Relaxed structures from a DFT study of these cases:
- Rh in place of one Mo atom in the top plane of the Mo(111) surface
- Rh in place of one Mo atom 0.7 Å below the Mo(111) surface
- Rh in place of one Mo atom 2.5 Å below the Mo(111) surface
- Rh in place of one Mo atom 5.2 Å below the Mo(111) surface

They can include metastable forms, forms that only their symmetry keeps from distorting, and reference structures, such as a clean host or a free molecule. Many lattices were held, and may come from another functional. Learned potentials proposed many of the starting structures, and made any amorphous part.

A slab (35 Mo and 1 Rh atoms), relaxed in rev-vdW-DF2 with the first 9 atoms held:
36
Lattice="7.7127 0 0 -3.8564 6.6794 0 0 0 23.5" pbc="T T F"
Mo 2.571 0 5.5
Mo -1.286 2.227 5.5
Mo 2.571 4.453 5.5
Mo 5.142 0 6.409
Mo 1.286 2.227 6.409
Mo -2.571 4.453 6.409
Mo 0 0 7.318
Mo 3.856 2.227 7.318
Mo 0 4.453 7.318
Mo 2.571 0 8.077
Mo -1.285 2.226 8.077
Mo 2.571 4.453 8.077
Mo 1.284 2.227 9.051
Mo -2.57 4.454 9.051
Mo 1.286 6.678 9.051
Mo 0 0 9.956
Mo 3.856 2.226 9.962
Mo 0 4.453 9.956
Mo -1.283 2.226 10.887
Mo 2.57 4.455 10.887
Mo -1.287 6.677 10.887
Mo 1.281 2.226 11.814
Mo -2.569 4.457 11.814
Mo 1.288 6.676 11.814
Mo 0 0 12.703
Mo 3.856 2.226 12.673
Mo 0 4.453 12.703
Mo 2.576 0.01 13.668
Mo 6.416 2.226 13.668
Mo 2.576 4.444 13.668
Mo 1.255 2.226 14.438
Mo -2.556 4.479 14.438
Mo 1.301 6.653 14.438
Mo 0 0 15.16
Rh 3.856 2.226 15.154
Mo 0 4.453 15.16

A slab (35 Mo and 1 Rh atoms), relaxed in rev-vdW-DF2 with the first 9 atoms held:
36
Lattice="7.7127 0 0 -3.8564 6.6794 0 0 0 23.5" pbc="T T F"
Mo 2.571 0 5.5
Mo -1.286 2.227 5.5
Mo 2.571 4.453 5.5
Mo 5.142 0 6.409
Mo 1.286 2.227 6.409
Mo -2.571 4.453 6.409
Mo 0 0 7.318
Mo 3.856 2.227 7.318
Mo 0 4.453 7.318
Mo 2.574 0 8.074
Mo 6.426 2.224 8.074
Mo 2.569 4.456 8.074
Mo 5.142 0 9.039
Mo 1.286 2.227 9.056
Mo -2.571 4.453 9.056
Mo 0.019 0 9.955
Mo 3.847 2.243 9.955
Mo -0.009 4.437 9.955
Mo 2.574 0 10.897
Mo 6.426 2.224 10.897
Mo 2.57 4.455 10.897
Mo 5.142 0 11.694
Mo 1.286 2.227 11.832
Mo -2.571 4.453 11.832
Mo 7.673 0 12.694
Mo 3.877 2.192 12.695
Mo 0.02 4.488 12.695
Mo 2.514 0 13.766
Mo -1.256 2.275 13.765
Mo 2.599 4.404 13.765
Rh 5.141 0.001 14.218
Mo 1.286 2.226 14.471
Mo -2.571 4.453 14.471
Mo 0.02 -0.001 15.138
Mo 3.846 2.244 15.139
Mo -0.009 4.436 15.138

A slab (35 Mo and 1 Rh atoms), relaxed in rev-vdW-DF2 with the first 9 atoms held:
36
Lattice="7.7127 0 0 -3.8564 6.6794 0 0 0 23.5" pbc="T T F"
Mo 2.571 0 5.5
Mo -1.286 2.227 5.5
Mo 2.571 4.453 5.5
Mo 5.142 0 6.409
Mo 1.286 2.227 6.409
Mo -2.571 4.453 6.409
Mo 0 0 7.318
Mo 3.856 2.227 7.318
Mo 0 4.453 7.318
Mo -1.284 2.229 8.082
Mo 2.569 4.453 8.082
Mo -1.284 6.677 8.081
Mo 5.148 0.011 9.063
Mo 1.292 2.215 9.063
Mo 5.129 4.453 9.063
Mo 0 4.453 9.923
Mo 0 0 9.958
Mo 3.856 2.226 9.958
Mo -1.266 2.26 10.912
Mo 2.532 4.453 10.912
Mo -1.266 6.646 10.912
Mo 5.155 0.023 11.803
Mo 1.299 2.204 11.803
Mo 5.116 4.453 11.803
Rh 0 4.453 12.621
Mo 0 0 12.697
Mo 3.856 2.226 12.698
Mo 2.564 0.013 13.728
Mo 6.42 2.214 13.728
Mo 2.586 4.453 13.728
Mo 1.261 2.269 14.414
Mo -2.521 4.453 14.414
Mo 1.261 6.637 14.414
Mo 0 0 15.133
Mo 3.857 2.227 15.134
Mo 0.001 4.453 15.211

A slab (35 Mo and 1 Rh atoms), relaxed in rev-vdW-DF2 with the first 9 atoms held:
36
Lattice="7.7127 0 0 -3.8564 6.6794 0 0 0 23.5" pbc="T T F"
Mo 2.571 0 5.5
Mo -1.286 2.227 5.5
Mo 2.571 4.453 5.5
Mo 5.142 0 6.409
Mo 1.286 2.227 6.409
Mo -2.571 4.453 6.409
Mo 0 0 7.318
Mo 3.856 2.227 7.318
Mo 0 4.453 7.318
Mo 2.585 0.025 8.089
Mo 6.399 2.226 8.089
Mo 2.585 4.428 8.089
Mo 1.255 2.226 9.029
Mo -2.555 4.479 9.029
Mo 1.301 6.653 9.029
Mo 0 0 9.952
Rh 3.856 2.227 9.951
Mo 0 4.453 9.952
Mo -1.257 2.227 10.887
Mo 2.557 4.478 10.887
Mo -1.3 6.655 10.887
Mo 5.123 0.032 11.771
Mo 1.322 2.227 11.771
Mo 5.124 4.422 11.771
Mo 0 0 12.684
Mo 3.856 2.227 12.723
Mo 0 4.453 12.684
Mo -1.273 2.227 13.657
Mo 2.564 4.465 13.657
Mo -1.292 6.668 13.657
Mo 1.279 2.227 14.405
Mo -2.568 4.458 14.405
Mo 1.288 6.674 14.405
Mo 0 0 15.138
Mo 3.856 2.227 15.137
Mo 0 4.453 15.138
